Task: estimate the r2SCAN result for Au_Pt (next to 4 Ge, 3 Pd and 3 Pt) in trigonal PdPt₂NiGe₂ (P3m1, #156) (1-in-12 replacement).
Answer: lattice constant a 4.012 Å, lattice constant c 6.525 Å, mean distance from the doped site to its 10 nearest neighbours 2.791 Å and change in volume per atom 0.710 %

Q: What does HSE06 give for Cr substituting for Si in β-Y2Si2O7 (C2/m) (10% Cr)?
A: The lattice constant a is 6.862 Å, the lattice constant b is 9.018 Å, the lattice constant c is 4.766 Å, the mean distance from the doped site to its 4 nearest neighbours is 1.749 Å and the change in volume per atom is 0.816 %.

Q: What does r2SCAN give for Cd3Hg4ZnS8 (Pm)?
A: The lattice constant a is 6.734 Å, the lattice constant b is 4.120 Å and the lattice constant c is 14.36 Å.

Task: estimate the r2SCAN result for Ag_Mg in tetragonal CaMgGa₂ (P4/mmm, #123) (1-in-8 replacement).
Answer: lattice constant a 3.455 Å, lattice constant c 7.018 Å, mean distance from the doped site to its 8 nearest neighbours 2.794 Å and change in volume per atom -0.301 %

Task: estimate the PBEsol result for Se_S in monoclinic AgCNS (1-in-8 replacement).
Answer: lattice constant a 9.237 Å, lattice constant b 7.846 Å, lattice constant c 7.832 Å, mean distance from the doped site to its nearest neighbour 1.805 Å and change in volume per atom 1.268 %

Q: What does r2SCAN give for cubic Ta₃W₅ (Im3̄m, #229)?
A: The lattice constant a is 6.419 Å.

Task: estimate the r2SCAN result for orthorhombic B₅N₃PAs (Imm2, #44).
Answer: lattice constant a 2.863 Å, lattice constant b 2.874 Å and lattice constant c 20.23 Å

Q: What does r2SCAN give for P_Bi in tetragonal Bi₂MoO₆ (P4₂/mnm, #136) (1-in-8 replacement)?
A: The lattice constant a is 4.978 Å, the lattice constant c is 10.62 Å and the change in volume per atom is 1.046 %.